AlN, Mg at the Al position next to Zr at the Al position, charge -1, spin 1/2, about Cs symmetry, nucleus: Al with 4 N at 1.84 to 1.90 Å, 3.25 Å from the atom with the most spin, mean of 2 alike by HSE06 (remark: the isotropic part lacks core polarization) -> aluminum-27 A-tensor principal value closest to zero 12.8 MHz, ²⁷Al principal hyperfine constant A_ii (middle in magnitude) 13.6 MHz, principal ²⁷Al hyperfine coupling of largest magnitude 16.8 MHz
α-Al2O3, Ta at an interstitial site, charge 0, spin 1/2, about C1 symmetry, nucleus: Al with 5 O at 1.79 to 2.05 Å, 2.31 Å from the atom with the most spin by HSE06 (remark: the isotropic part lacks core polarization) -> aluminum-27 A-tensor principal value closest to zero -34.3 MHz, ²⁷Al principal hyperfine constant A_ii (middle in magnitude) -35.6 MHz, principal ²⁷Al hyperfine coupling of largest magnitude -36.7 MHz